[PBEsol] Ag3Zn4Al2 in No. 12, neutral zinc vacancy (next to 6 Ag, 2 Al and 4 Zn), 36-atom supercell, elemental reference states (remark: doubtful): E_f = 0.33 eV
[r2SCAN] ScRh2CoB in P4/mmm, Ni substituting for Rh, 1 in 12: substitution energy E_sub = 0.75 eV
[r2SCAN] Pd9Sn2Pb in P-3m1: theoretical density = 11.85 g/cm^3, mean distance to the closest neighbouring atom = 2.826 Å, unit-cell edge length a = 5.702 Å, c lattice constant = 6.981 Å, mean nearest-neighbour (NN) distance of tin for a coordination number of 12 = 2.843 Å, mean nearest-neighbour (NN) distance of lead for a coordination number of 12 = 2.867 Å
[r2SCAN] CaSnSeO6 in No. 149: volume = 12.7 Å³/atom